Simulation summary

crystal  space group  theory  bulk modulus K [GPa]
Y6PSe5  C2/m  r2SCAN  80
monoclinic NH₄AlBP₂O₈(OH)  P2₁/c, no. 14  r2SCAN  54
orthorhombic Sc₃Co₂Si₃  Cmcm, no. 63  r2SCAN  126
CaPd3In2  P63/mmc  r2SCAN  91
La3BiO4Br4  Pmm2  r²SCAN+rVV10  52
hexagonal Co₆NiAs₄  P-6m2, no. 187  r2SCAN  163
orthorhombic NdOsO₄  Pna2₁, no. 33  r2SCAN  178
hexagonal CaScMg₆  P-6m2, no. 187  r2SCAN  38
rhombohedral Cu₃RhO₆  R3, no. 146  r2SCAN  210
C10H14Cd2Cl4CuN4O8  P-1  r²SCAN+rVV10  22
tetragonal Ti₂MnFeIr₂Ga₂  P-4m2, no. 115  r2SCAN  169
trigonal KCdZn₂(BO₃)₂F  P-31c, no. 163  r2SCAN  90